DFT results

Formula & Space group & Case & Functional & Outward relaxation of surface S atoms relative to the slab center [Å] \\
\hline
CoTi2S4 (cobalt titanium sulfide) & #12 & (001) facet, S-terminated, with Ti beneath & r2SCAN & 0.09 \\